DFT results

According to HSE06, an In atom occupying an Al lattice site (5-fold site) in Ca-Pt-Al compound CaPt4Al6 [P-6m2, no. 187] (1 in 18) has a N(E) within ~0.4 eV of E_F of 0.298 states/eV per atom.